bare Cu(111) versus amorphous HfO2 with 6.7 OH per nm², initial uptake of tetrakis(tert-butoxo)hafnium with no inhibitor, precursor at 10 Pa
functional: transition-state theory on optB88-vdW//r²SCAN+rVV10 (no better than guessing on published processes)
remark: r2SCAN+rVV10 missed its lab check on sticking probabilities; first steps on ideal surfaces, not a film's selectivity; one patch of a glass that a learned potential made; the limits are for a further step that takes 1 s or no time; this approach missed its lab check on selectivity
lower limit of log10 of the uptake rate on Cu(111) over that on HfO2 (250 °C): -4.0
lower limit of log10 of the uptake rate on Cu(111) over that on HfO2 (350 °C): -6.5
upper limit of log10 of the uptake rate on Cu(111) over that on HfO2 (250 °C): -1.0
upper limit of log10 of the uptake rate on Cu(111) over that on HfO2 (350 °C): -2.1